First-principles data

Calculations on w-BN (P6_3mc, no. 186) with PET-OMAD-S (machine-learned potential) yield a transverse acoustic velocity v_T in polycrystalline form of 10.12 km/s and a Θ_D (elastic) of 1831 K. When BN (P63mc) is measured, the transverse speed of sound is 11450 m/s (wurtzite, orientational average, inelastic X-ray scattering) and the Debye temperature is 1460 K (w-BN (wurtzite)).
With vdW-DF-C09, we obtain for Ga2Y (P6/mmm, no. 191) (pressure: 1 GPa) a DOS near E_F (about ±0.2 eV) of 0.444 states/eV per atom and an average electron speed at the Fermi level of 6.051 10⁵ m/s.